r2SCAN on HSE06 geometries gives a S dopant on a N site next to a Ti dopant on an Al site (SN–TiAl) in wurtzite AlN (#186) (charge 0, spin 1, about C3v symmetry, nucleus: Al with 3 N at 1.85 to 1.87 Å and 1 S at 2.20 Å, 3.76 Å from the atom with the most spin, mean of 3 alike) a ²⁷Al CQ of 9.09 MHz and a net spin within the atom's Voronoi cell of 0.017 electrons.
hybrid DFT (HSE06) predicts that a Ga dopant on an Al site next to a Ge dopant on an Al site (GaAl–GeAl) in sapphire (Al2O3) (charge 0, spin 1/2, about C3 symmetry, nucleus: Al with 6 O at 1.84 to 1.99 Å, 3.47 Å from the atom with the most spin, mean of 3 alike) (remark: this charge is never the stable one) has a ²⁷Al CQ of -3.31 MHz, an electric field gradient asymmetry parameter of 0.69, a net spin within the atom's Voronoi cell of 0.002 electrons, a Np↑ − Np↓ in the atom's PAW sphere of 0.001 electrons and a d-projected spin magnetization within the atom's PAW sphere of 0.001 electrons.